Simulation summary

| formula | case | theory | lowest optical phonon at the zone centre (negative if imaginary) [cm⁻¹] |
|---|---|---|---|
| ZnHgBr4 | sheet, +2.4% biaxial strain in its plane | PET-MAD-S 1.6 (machine-learned potential) | 33.86 |